{"compound": "amorphous In-Ga-Zn oxide (In:Ga:Zn = 3:2:1)", "system": "Zn atom (neighbours O at 1.94, 2.00 and 2.09 Å; H at 1.53 Å; nearest metal Ga at 3.02 Å; 1.53 Å from the defect) at an O vacancy holding two H (charge 0; as two H on metals; the missing O was bonded to 1 In, 1 Ga and 1 Zn; nearest metals Ga at 1.8 Å, Zn at 1.9 Å, In at 2.2 Å, Ga at 3.2 Å and Ga at 3.5 Å)", "method": "r²SCAN ΔSCF", "remark": "not checked against measurements; a learned potential made the glass", "Zn 2p core-level binding energy shift relative to the Zn average in the defect-free film [eV]": 0.15}
{"compound": "BAs (F-43m) with 3.12% of the B atoms replaced by Zn (1.1×10²¹ cm⁻³)", "system": "periodic array of neutral dopants, at the undoped r2SCAN lattice, no spin-orbit coupling", "method": "HSE06 on r²SCAN geometries", "remark": "not checked against measurements", "free-hole count per dopant": 1, "calculated Eg (undoped host) [eV]": 1.825}
{"compound": "a regular Ge-Ge bond with added 2 F near the interface of GeO2 on Ge(001)", "system": "1.1 Å into the Ge from interface 1", "method": "HSE06", "remark": "one site in one model; not checked against measurements", "E(products) − E(reactants) for passivation by atom exchange with molecular F2, with εF at germanium midgap [eV]": -6.05, "passivation reaction energy (negative if exothermic) from 2 HF, releasing H2 (Fermi level at mid-gap of Ge) [eV]": -0.24}
{"compound": "amorphous ternary oxide containing indium and zinc in a mole ratio of 1 to 2", "system": "In atom (bonded to 4 O and 1 H; to 4 O without the defect; 1.86 Å from the defect) at an O vacancy holding two H (charge +2; as one H on metal and a hydroxyl; the missing O was bonded to 1 In and 3 Zn; nearest metals Zn at 1.7 Å, In at 1.9 Å, Zn at 2.2 Å, Zn at 2.7 Å and In at 3.3 Å)", "method": "r2SCAN", "remark": "such values missed their lab check, which had only other elements; a learned potential made the glass", "quadrupole coupling constant C_Q of ¹¹⁵In [MHz]": -172, "EFG asymmetry parameter η": 0.76}
{"compound": "bare Cu2O (111) substrate", "system": "surface Cu atom (bonded to H and O, and to Si of the adsorbate; 0.7 Å below the adsorbate-free surface's top heavy atom) beside reacted trisilylamine (split into H8NSi3 (on Cu and O) and H (on Cu)), coverage 0.81 per nm²", "method": "HSE06 ΔSCF on r²SCAN+rVV10 geometries", "remark": "its lab check passed, but had no case like this; another termination may be more stable; the surface is metastable, as it has a lower form; other products may be lower; less sure for a transition metal in a compound", "EB(Cu 2p3/2) − EB(substrate Cu 2p3/2) [eV]": 0.70}
{"compound": "gallium nitride", "space_group": "P63mc, no. 186", "system": "Cd replacing Ga at a mixed edge–screw threading dislocation with an a+c Burgers vector, Burgers vector 1/3⟨11-23⟩, line along [0001], glide plane (1-100), lowest core structure found, one defect per 10.4 Å of line", "method": "r2SCAN", "remark": "not checked against measurements", "core-site defect level (0/-1) above bulk Ev [eV]": 0.94, "bulk defect level (0/-1) above Ev [eV]": 0.22}
{"compound": "interstitial O in amorphous In-Ga-Zn oxide (In:Ga:Zn = 3:1:1)", "system": "at a site where it rests at charge 0 as a peroxide ion, with O bonded to Zn at 1.99 Å, In at 2.18 Å, and O bonded to In at 2.15 Å, In at 2.24 Å, In at 2.64 Å", "method": "r2SCAN", "remark": "a learned potential made the glass; not checked against measurements, and a related check on crystals missed; one site in one model; includes a lasting rearrangement of the glass", "(2-/0) defect level above the top of the valence band [eV]": 0.75}
{"compound": "rutile GeO2 (P42/mnm) with Ta on 2.08% of the Ge sites (7.5×10²⁰ cm⁻³)", "system": "periodic array of neutral dopants, at the undoped r2SCAN lattice, no spin-orbit coupling", "method": "TASK on r²SCAN geometries", "remark": "not checked against measurements; one dopant per cell can't show mixed charge states", "number of itinerant carriers in the host bands per dopant": 0.00}
{"compound": "Si3N4 capped with SiO2", "system": "N atom (bonded to 3 Si at 1.72 to 1.91 Å; 1.9 Å from the defect's centre; 5.0 Å into the amorphous Si3N4 from the other interface) at a Si dangling bond (backed by three N) (charge -1; 6.9 Å into the amorphous Si3N4 from the interface) in a stack", "method": "HSE06 ΔSCF", "remark": "atoms' shifts narrowly missed their lab check; one small model of the interface", "EB − ⟨EB⟩ for N 1s (average taken inside the amorphous Si3N4 without the defect) [eV]": -1.21}
{"compound": "unsupported (-111) nanosheet comprising 6 cationic layers of m-HfO2 (P21/c)", "system": "bare, doped with 2 La for Hf and 1 O vacancy per 44 Å² cell, dopants in the second cation layer", "method": "PBEsol on r²SCAN+rVV10 geometries", "remark": "the same calculation in r2SCAN+rVV10 missed its lab check; includes a move of the O vacancy to the surface", "La segregation energy with respect to the middle of the slab (negative values favour segregation) [eV per La]": -0.336}
{"compound": "(0001) face of beta-Si3N4 carrying 6.0 NH2 sites and 6.0 NH sites per nm²", "system": "band of the Si-N stretch of NH2 bonded to Hf and Si (4 modes per cell) at the reacting site after the step N-HfCl3* + N2H4 → N-HfCl2(NHNH2)* + HCl (earlier: HfCl4 binds at N-H and loses Cl as HCl), 1.5 nm² cell", "method": "r²SCAN+rVV10", "remark": "such values missed their lab check in r2SCAN+rVV10; the product may have lower forms", "lowest harmonic frequency in the band [cm-1]": 770, "highest harmonic frequency in the band [cm-1]": 839, "harmonic wavenumber ν̃ probed by a surface-normal electric field [cm-1]": 834, "harmonic IR band position for light polarized parallel to the surface [cm-1]": 797}
{"compound": "overall reaction MoCl5(g) + (9/4) Si2H6(g) = MoSi2(s) + (5/2) SiCl2(g) + (27/4) H2(g)", "method": "rev-vdW-DF2", "remark": "this method missed its lab check, putting depositions too far uphill", "reaction energy without zero-point or thermal corrections [eV]": -1.89, "reaction free energy at 200 °C with each gas at 1 bar [eV]": -5.48, "reaction free energy at 300 °C with each gas at 1 bar [eV]": -6.15, "reaction free energy at 400 °C with each gas at 1 bar [eV]": -6.83}
{"compound": "OH-terminated α-Al2O3(0001) with 15.3 bridging OH nm⁻²", "system": "band of the umbrella of CH3 bonded to N (2 modes per cell) at the reacting site before the step O-H* + O-SiMe2(NMe2)* → (O)2SiMe2* + HNMe2 (earlier: SiMe2(NMe2)2 binds at O-H and loses NMe2 as HNMe2), 1.4 nm² cell", "method": "PBEsol", "remark": "not checked against measurements", "infrared intensity per cell for polarization perpendicular to the surface [km/mol]": 0.3}
{"compound": "amorphous In-Zn oxide (In:Zn = 1:5)", "system": "O atom (bonded to 3 Zn; to 4 Zn without the defect; 2.99 Å from the defect) at an O vacancy holding one H (charge -1; as H on metal; the missing O was bonded to 4 Zn; nearest metals Zn at 1.9 Å, Zn at 1.9 Å, Zn at 2.0 Å, Zn at 2.5 Å and In at 3.0 Å)", "method": "r2SCAN", "remark": "such values missed their lab check; a learned potential made the glass; it may ionize in a larger cell; metals trap two of the electrons, and in HSE06 such forms are almost never as stable as charge +1", "¹⁷O quadrupolar coupling constant C_Q [MHz]": 1.94, "EFG asymmetry parameter η": 0.55}
{"compound": "amorphous ternary oxide containing gallium and zinc in a mole ratio of 5 to 1", "system": "O atom (bonded to 2 Ga and 1 Zn; 3.01 Å from the defect) at an O vacancy with one H 2.2 Å away (charge -1; as H on metal; the missing O was bonded to 2 Ga and 1 Zn; the metals nearest to the vacant site are Ga at 1.6 Å, Ga at 1.7 Å, Zn at 2.4 Å, Ga at 3.0 Å and Ga at 3.1 Å)", "method": "r2SCAN", "remark": "not checked against measurements; a learned potential made the glass; metals trap two of the electrons; without the cell's charged background, about 0.2 eV higher per unit of positive charge; with the core hole its sign may differ", "O 1s BE shift (initial state only) vs. mean O BE of the defect-free film [eV]": -0.46, "change in the atom's initial-state O 1s binding energy on introducing the defect [eV]": -0.20}
{"compound": "rock salt AlN with C on 4.17% of the anion sites and O on 4.17% of the anion sites", "system": "stress-free, Al48C2N44O2 cell", "method": "HSE06 on r²SCAN+rVV10 geometries", "remark": "this method missed its lab check", "calculated energy gap (counting any defect levels) [eV]": 5.68}